DFT results

Crystal	Space group	Method	Remark	Result
CaVPt2Sn	I-4m2	PBEsol	-	volume per atom 20 Å³/atom
InAlO₃	R3̄	PET-OMAD-S (machine-learned potential)	without LO-TO splitting	highest Γ-point phonon frequency 662 cm-1